{"formula": "antipolar orthorhombic (Pbca) HfO2 with La on 6.25% of the cation sites and compensating vacancies on 1.56% of the O sites", "case": "clamped to the polar phase's (001) plane at -3% biaxial strain, in its own lowest orientation, one quasi-random Hf30La2O63 cell", "xc": "r²SCAN", "remark": "not checked against measurements", "ΔE vs. polar Pca21 film [meV per formula unit]": -73.9}
{"formula": "clean Al(111)", "case": "Cl atom (in AlCl2; bonded to Al, and to Al of the surface) of the adsorbed product of the step AlCl3 → AlCl2* + Cl*, coverage 0.91 × 10¹⁴ cm⁻²", "xc": "r²SCAN ΔSCF on r²SCAN+rVV10 geometries", "remark": "not checked against measurements; the product may have lower forms", "ΔBE(Cl 2p3/2) vs. Cl bonded to Al in AlCl3(g) (adsorbate-free surface work function Φ added) [eV]": -3.22, "Cl 2p3/2 BE shift, initial-state part (adsorbate-free surface WF added, reference: Cl bonded to Al in gas-phase AlCl3) [eV]": -0.33, "electronic relaxation part of the work-function-corrected chlorine 2p3/2 XPS shift vs. Cl attached to Al in AlCl3 vapour (Φ of the adsorbate-free surface added) [eV]": -2.89}
{"formula": "amorphous oxide of Ga and Zn in the atomic ratio 5:1", "case": "Ga atom (with a share of the trapped electrons; neighbours O at 1.82, 1.85, 1.90 and 1.91 Å; nearest metal Ga at 2.80 Å; 2.4 Å from the defect) at an O vacancy (charge 0; the missing O was bonded to 3 Ga; nearest metals Ga at 1.5 Å, Ga at 1.8 Å, Ga at 2.4 Å, Zn at 3.2 Å and Ga at 3.5 Å)", "xc": "r²SCAN ΔSCF", "remark": "not checked against measurements; a learned potential made the glass", "Ga 2p BE shift vs. mean Ga BE of the defect-free film [eV]": 0.04}
{"formula": "luzonite Ga3AlAs4", "case": "Sr-for-Al substitution, chemically ordered alloy", "xc": "HSE06", "remark": "not converged with the cell's size; a lower state may be missing; a charge may not be stable; not checked against measurements", "(+1/0) charge transition level above the VBM [eV]": 0.04, "(+1/0) charge transition level below the CBM [eV]": 1.63}
{"formula": "β-Ga2O3", "case": "Li-for-Ga substitution, charge 0, spin 1, on the Ga site with 4 O at a mean 1.84 Å, about C1 symmetry, nucleus: O with 3 Ga at 1.85 to 1.93 Å, 2.72 Å from the atom with the most spin", "xc": "DD-PBE0 on HSE06 geometries", "isotropic ¹⁷O hyperfine constant A_iso [MHz]": -3.99, "¹⁷O anisotropic hfi parameter (A∥ − a)/2 [MHz]": -3.04, "e²qQ/h for ¹⁷O [MHz]": 6.07, "net unpaired spin inside the atomic Voronoi polyhedron [electrons]": 0.039}
{"formula": "transition state of the first step in aqueous-phase Zr-O cleavage of the ZrO2 model compound Zr(OH)F2-OZr(OH)3 by HF plus H3O⁺", "case": "3 further explicit waters, etchant at 1 mol/L, its parts already together, a path on which the metal first binds the new group; at this point: Zr-F forms", "xc": "ωB97M-V/SMD//B3LYP-D4", "WBI(Zr–O_leaving)": 0.95, "central Zr atomic charge (IAO) [e]": 1.84, "IAO atomic charge on the departing O atom [e]": -0.79, "Zr-F WBO (bond being formed)": 0.17}
{"formula": "β-Si3N4(0001) with 6.0 NH2/nm² and 6.0 NH/nm² after substituting F for 6.0 NH2/nm²", "case": "one impact of a neutral 25 eV Ar atom, normally incident, aimed 0.14 Å from H at height 0.7 Å and 0.53 Å from N at depth 0.2 Å, substrate temperature 0 K, depths relative to the highest substrate atom, negative above it", "xc": "r²SCAN molecular dynamics", "remark": "one trajectory, not a mean", "distance from the projectile to the nearest atom at 43.9 fs [angstrom]": 2.12, "distance from the projectile to the nearest atom at 73.1 fs [angstrom]": 2.23, "distance from the projectile to the nearest atom at 114.6 fs [angstrom]": 2.22, "distance from the projectile to the nearest atom at 144.5 fs [angstrom]": 2.34, "distance from the projectile to the nearest atom at 158.2 fs [angstrom]": 2.68, "distance from the projectile to the nearest atom at 185.9 fs [angstrom]": 3.52}
{"formula": "elementary step cyclo[C(O)CCH2CHCHCHCHCH]* → cyclo[C(O)CCH2CHCHCCHCH]* + H* on the Rh(100) surface", "xc": "r²SCAN+rVV10//rev-vdW-DF2", "remark": "the same calculation in rev-vdW-DF2 missed its lab check", "reaction barrier measured from the adsorbed reactant [eV]": 0.49}
{"formula": "wurtzite-structure CdS (P6₃mc) with an In concentration of 1.2×10²¹ cm⁻³, i.e. 6.25% of the Cd replaced", "case": "ordered doping with neutral centers, lattice parameters constrained to undoped r2SCAN+rVV10 values, excluding spin-orbit coupling", "xc": "LAK on r²SCAN geometries", "remark": "the same calculation in HSE06 missed its lab check", "shift of the absorption onset to higher energy on filling the rigid bands of the undoped host with as many electrons [eV]": 1.521, "Drude effective mass of the dopant-free host with as many conduction electrons, modelled with rigid bands [m₀]": 0.508, "unscreened ħω_p (undoped host, rigid bands, same electron concentration) [eV]": 1.84}
{"formula": "H-terminated Si(100)-(2×1) (one H per dimer atom)", "case": "band of the antisymmetric C-H stretch of CH3 bonded to O (mixed with the symmetric C-H stretch of CH3 bonded to C; 2 modes per cell) at the reacting site after the step Si-H* + Hf(MeCp)2Me(OMe) → Si-Hf(MeCp)2(OMe)* + CH4, cell area 1.2 nm²", "xc": "r²SCAN+rVV10", "remark": "the product may have lower forms", "ν̃_harm of the band's lowest-wavenumber component [1/cm]": 3013, "ν̃_harm of the band's highest-wavenumber component [1/cm]": 3039, "harmonic wavenumber ν̃ probed by a surface-normal electric field [1/cm]": 3039, "harmonic wavenumber ν̃ probed by an in-plane electric field [1/cm]": 3033}
{"formula": "gas-phase protolysis MoHCp(CO)3 + CH3OH → Mo(CH3O)Cp(CO)3 + H2", "xc": "PBE0-D3(BJ)//ωB97X-D3(BJ)", "remark": "the same calculation in ωB97M-V missed its lab check on transition metals' reaction enthalpies", "Δ_rH(298 K) [kJ mol⁻¹]": 74.1}
{"formula": "H-terminated diamond(111), with one H on each top C atom", "case": "ordered monolayer of the alkene C10H20 (C-H* + R-CH=CH2 → C-CH2CH2R*, R = octyl), 4.56 molecules/nm², 1 per cell", "xc": "r²SCAN+rVV10 on rev-vdW-DF2 geometries", "remark": "not checked against measurements", "reaction energy per molecule relative to the uncoated surface and gas-phase molecules (negative = favorable) [eV]": -1.06}